Computed values

Within r²SCAN+rVV10//rev-vdW-DF2, the reaction Rh(acac)(cod)* → Rh(cod)* + acac* on Rh(111) precovered with 2.5 CH3 per nm² (1.57 nm² cell, acac: acetylacetonate, cod: 1,5-cyclooctadiene) (remark: the same calculation in rev-vdW-DF2 missed its lab check on clean surfaces' barriers; the layer rearranges into a higher form than its reference, and a lower one may exist; the search may have missed a lower arrangement of the layer; DFT didn't follow the whole path; the slab's lower magnetic state isn't used) is found to have an activation barrier from the adsorbed reactant of 0.58 eV.

the reaction SiBr3CH3* → SiBr3* + CH3* on Sc/Si-terminated ScSi(010) (axes c < a < b) was studied in harmonic transition-state theory on optB88-vdW//rev-vdW-DF2 (remark: the same calculation in rev-vdW-DF2 missed its lab check on barriers; it probably has a faster way to split; only an estimate, as no saddle converged; a reactant or product has no intact minimum), where its log10 of the backward rate constant in s⁻¹ (300 °C, per site at unit coverages) equals 4.0.

Within r2SCAN, the (11-20) surface of SiO2 (space group P3121) (α-quartz structure, 17.2 Å slab, relaxed in the 1×1 cell, a corrugated cut whose sides interlock by 1.41 Å, with O outermost on both sides, on one of the slab's two faces, for the Si atom 1.20 Å below the outermost atom) (remark: may depend on the slab's thickness; the slab may have begun to change phase, so it may depend on the thickness; the clean faces are a reconstruction, which may need heat to form) is found to have an outward displacement from the bulk site of -0.49 Å, a lateral displacement from the bulk site of 1.01 Å, a Bader charge of 3.22 e and a shortest Si-O distance of 1.595 Å.

an As vacancy near the interface of HfO2 on Ga-terminated GaAs(001) (1.8 Å into the GaAs from interface 1, the upper cation-terminated (001) face of GaAs against HfO2, at a site bonded to 4 Ga) was studied in r2SCAN (remark: one site in one model; includes a wider rearrangement of the stack; not converged with the cell's size; the same calculation in HSE06 missed its lab check), where its effective correlation energy U (charge -1) equals 0.65 eV.